r2SCAN ΔSCF on r2SCAN+rVV10 geometries run on Si(100)(2×1) with 0.5 ML NH2 and 0.5 ML H paired on each dimer, with NH2 confined to one side of the row, Xe atom (no bond to the surface) of reacted XeF2 (split into Xe (with no bond to the surface) and 2 × F (on Si)), coverage 0.85 per nm² (remark: its lab check passed, but had no case like this; other products may be lower) finished: Xe 3d5/2 core-level binding energy (CLBE, from the surface's pre-adsorption vacuum level, aligned to one measured peak) = 675.13 eV